ωB97X-D3(BJ) gives MoO2F2 + Si2Cl6 → MoO2(SiCl3)F + SiCl3F (silylation, gas phase) (remark: a species has a lower, rearranged form) a r(Mo–Si) for the bond formed in the first product of 2.54 Å, a Mayer bond order (MBO) of the newly formed Mo–Si bond in the first product of 0.90 and a Mo Hirshfeld charge (first product) of 0.87 e.